an isolated pair of neutral Ge and Mo atoms, lowest electronic state found, relative to the separate atoms by scalar-relativistic CCSD(T) (remark: not checked against measurements) -> V(r = 1 Å) 150.8 eV, V(r = 1.1 Å) 97.58 eV, V(r = 1.2 Å) 63.48 eV, V(r = 1.3 Å) 41.03 eV, V(r = 1.4 Å) 25.73 eV, V(r = 1.5 Å) 15.69 eV
the aqueous equilibrium [ZnF3(H2O)2]⁻ ⇌ [ZnF3(OH)]²⁻ + H2O + H⁺ by PBE0-D3(BJ)/SMD//B3LYP-D4 with no outer waters and a literature proton hydration energy (remark: the same calculation in ωB97M-V/SMD missed its lab check; the method's mean absolute error on like measurements is 4.1 log units) -> pK_a at 25 °C 11.4
c-Si, B_Si–Al_Si, in its lowest form at each charge by DD-r²SCAN -> (0/−) defect level above the top of the valence band 0.10 eV, dε(0/-1)/dP, referenced to the VBM -5 meV/GPa, d(EC − ET)/dp, 0/-1 level -12 meV/GPa
clean NiSi(010) (Pnma setting, b the shortest axis), C atom (in C8H13Pt; bonded to H, 2 C and Pt; one of 4 alike) of reacted Pt(MeCp)Me3 (split into C8H13Pt (on Si) and CH3 (on Si)), coverage 0.89 per nm² by PBEsol ΔSCF on r²SCAN+rVV10 geometries (remark: its lab check passed, but had no case like this; the thin slab distorts; the surface is metastable, as it has a lower form; other products may be lower; the hole is probably overscreened in this small cell; a charge-transfer final state, so the main line may lie higher) -> C 1s XPS peak position on a Fermi-referenced binding-energy scale calibrated with one measured line 284.74 eV
gas-phase dissociation InMe2(SiH3) → InMe2 + SiH3 by r²SCAN-D4//ωB97X-D3(BJ) (remark: not checked against measurements) -> dissociation energy at 0 K 2.46 eV
wet-chemical scission of the tin silicate model compound Si(OH)3–OSn(OH)3 at its Si–O linkage by F⁻ in aqueous medium, 3 further explicit waters, etchant at 1 mol/L, associative path by B3LYP-D4/C-PCM (remark: this method missed its lab check; the metal has fewer neighbors than in many solids, so may react far more easily than its film; the metal may hold too few waters; forms with a further bridge, which can be much lower, were left out) -> Gibbs free energy increase at 25 °C between the two points that define the ωB97M-V barrier 73.9 kJ mol⁻¹
m-ZrO2, Mo_Zr defect, net spin 1 μB at charge +1 and 2 μB at charge 0 by DD-r²SCAN + one-dimensional multiphonon theory with HSE06 coupling (remark: the host also self-traps holes; from an extrapolated curve; such values missed their lab check badly, and real capture can be far faster) -> direct multiphonon-emission cross section for valence-band hole capture at 300 K, q = 0 3.1e-23 cm²
sulfur impurity at the CSL Σ9 (221)[1-10] symmetric tilt boundary in fcc rhodium, one solute atom per 0.87 nm² by RPBE (remark: only its sign in r2SCAN was checked against measurements) -> change in Griffith work of interfacial separation per solute atom (Rice-Wang, negative if embrittling), solute kept at the site where cleavage finds it -1.63 eV
neutral Sc atom interacting with a neutral Co atom in vacuum, lowest electronic state found by scalar-relativistic r²SCAN -> energy of the highest occupied orbital at an internuclear distance of 0.2 Å -2.15 eV, energy of the highest occupied orbital at an internuclear distance of 0.25 Å -5.55 eV, energy of the highest occupied orbital at an internuclear distance of 0.3 Å -5.40 eV, energy of the highest occupied orbital at an internuclear distance of 0.35 Å -4.98 eV, energy of the highest occupied orbital at an internuclear distance of 0.4 Å -4.82 eV, energy of the highest occupied orbital at an internuclear distance of 0.45 Å -4.09 eV
acetylacetonate (acac) adlayer on Al/Sc-terminated Al3Sc(111), 1.16 nm² cell, acac: acetylacetonate by r²SCAN+rVV10//rev-vdW-DF2 (remark: not checked against measurements; may be too high, as it was run without spin) -> average formation energy per adsorbate at a coverage of 0.9 nm⁻², relative to gas-phase CH4, H2O and H2 3.49 eV, average formation energy per adsorbate at a coverage of 1.7 nm⁻², relative to gas-phase CH4, H2O and H2 3.48 eV, average formation energy per adsorbate at a coverage of 2.6 nm⁻², relative to gas-phase CH4, H2O and H2 3.61 eV
single Si antisite atom on the Ni sublattice, 0.7 Å beneath the Si-terminated (111) surface of NiSi2 by r²SCAN+rVV10 on rescaled rev-vdW-DF2 geometries (remark: the same calculation in rev-vdW-DF2 missed its lab check on pure metals) -> E_f(Si_Ni) vs. solid Si and FM bulk Ni 2.46 eV, energy change on moving the impurity to this site from an equivalent site 3.8 Å below the surface -1.02 eV
Ru(0001)/a-SiO2/Ru(0001) MIM structure with 1.1 added oxygen atoms per nm², O atom (bonded to 2 Si at 1.59 to 1.62 Å with an angle of 161°; 5.0 Å into the amorphous SiO2 from the electrode's outer plane) in a stack by r2SCAN (remark: one small model of the interface) -> ground-state Bader charge of O -1.69 e, core-hole-induced increase in on-site electron occupation for bands within about 1 eV of EF 0.00